DFT results

Q: What does rev-vdW-DF2 give for interstitial Si in the subsurface of Al-terminated Al3Ti(110) (most stable subsurface site at depths of 2.15 to 5 Å, 1.4 Si per nm²) (remark: metastable, as a structure with a displaced host atom lies over 1 eV lower)?
A: The smallest of the three silicon vibration frequencies in the rigid-lattice approximation is 329 cm⁻¹, the median of the three silicon vibration frequencies in the rigid-lattice approximation is 341 cm⁻¹ and the Si vibrational frequency (highest of three modes, frozen lattice) is 381 cm⁻¹.